formula, space group, functional, magnetic moment [μB/atom], measured
FePtPdNi, Pmmm, PBEsol, 1.15, -
FeSbAsS, P4/nmm, LDA, 0.42, -
L12 Ni3Pt, Pm-3m, LDA (VWN), 0.52, "saturation moment per atom = 0.415 μB (Cu3Au type, 0 K, ordered state)"
V3CrO4F4, Ama2, PBE+U, 0.75, -